| Formula | Space group | Case | Method | Remark | CBM depth below vacuum [eV] |
|---|---|---|---|---|---|
| Pb5SSe2Te2 | Imm2 | (1 0 0) surface, 8.8 Å film | r2SCAN meta-GGA | - | 3.66 |
| Ag2CdSiSeTe3 | Cm | (0 1 0) surface, 17.5 Å film | r2SCAN meta-GGA | - | 4.40 |
| ZrBrCl | R3m | freestanding sheet, 3 layers | DFT-LDA | doubtful | 4.05 |
| Ba2CaUO6 | P2_1/c | (0 1 0) surface, 12.2 Å film | HSEsol | - | 2.21 |
| CuGa2AsTe2 | - | film with its surfaces parallel to the (100) planes, about 10 Å thick (on the ordered crystal's own axes) | HSE06 hybrid DFT | - | 3.96 |
| Ga5N2PAs2 | R3m | (11-20) surface, 3.6 Å film | r2SCAN meta-GGA | - | 3.40 |
| TeAsCl | P3m1 | sheet, 1 layer | r2SCAN+D3(BJ) | doubtful | 3.54 |
| Cd2HgSSe2 | I-4m2 | (100) surface, 6.4 Å film | GGA-PBEsol | - | 4.37 |
| C2N2H5Cl | Cmc2_1 | freestanding sheet, 3 layers | HISS | doubtful | 3.29 |
| NaMgSb | P4/nmm | (0 0 1) surface, 7.6 Å film | DFT-LDA | - | 2.20 |
| BiTe2Br4 | P-1 | sheet, 1 layer | HSE06+D3 | - | 5.60 |
| RbGaPH | P3m1 | (11-20) surface, 5.9 Å film | MS1 | - | 1.89 |
| PtTeSe4 | P-1 | freestanding sheet, 2 layers | TM | - | 4.70 |
| Rb2NaRhCl6 | P-3m1 | (10-10) surface, 12.0 Å film | SG4 | - | 3.13 |
| Al2CS | I-42d | (1 1 0) surface, 5.3 Å film | r2SCAN+D3(BJ) | - | 4.00 |
| SrH2PbO2Br2 | Cm | (0 1 0) surface, 10.1 Å film | r2SCAN meta-GGA | - | 2.06 |
| KCN | Cc | (010) surface, 6.5 Å film | GGA-PBEsol | - | 0.90 |
| ordered CdS0.4Se0.6 | Imm2 | (1 0 0) surface, 8.5 Å film | HSEsol | - | 4.13 |
| Ca3InN3 | P63/m | (0001) surface, 5.0 Å film | r2SCAN+SOC | - | 2.69 |
| Cu2SnTe3 | Imm2 | (0 1 0) surface, 6.4 Å film | r2SCAN meta-GGA | - | 4.73 |
| Ge3As2P | C2/m | sheet, 1 layer | r2SCAN+D3(BJ) | - | 3.76 |
| Sr2FeTaO6 | P2_1/c | (0 1 0) surface, 11.2 Å film | r2SCAN+rVV10 | not the ground state | 4.13 |
| Rb2O | - | (10-10) film, about 14 Å thick | HSE12s | - | 1.10 |
| InRhBr6 | C2 | freestanding sheet, 2 layers | r2SCAN+rVV10 | - | 4.76 |
| In2AlAs3 | C222_1 | (1 1 0) surface, 11.3 Å film | GGA-PBEsol | - | 3.82 |
| MgS | P42/mnm | (100) surface, 10.2 Å film | GGA-PBEsol | - | 3.29 |
| MgGeO3 ilmenite | - | (10-11) surface, 4.1 Å film | GGA-PBEsol | - | 2.60 |
| RbK2OsO4 | I-4m2 | (100) surface, 6.3 Å film | r2SCAN+rVV10 | - | 2.87 |
| CdZn4SeTe4 | Imm2 | (1 0 0) surface, 8.6 Å film | GGA-PBEsol | - | 3.61 |
| Ga4AlP3Sb2 | Cm | (0 1 0) surface, 8.1 Å film | HSE06 hybrid DFT | - | 3.86 |
| KAsF6 | C2/m | (0 0 1) surface, 8.4 Å film | GGA-PBEsol | - | 4.25 |
| CsLiHgF6 | P312 | (11-20) surface, 5.5 Å film | DFT-LDA | doubtful: the cells may differ in a second way, such as a distortion that only some of them made, so their differences needn't come from the stated change | 7.36 |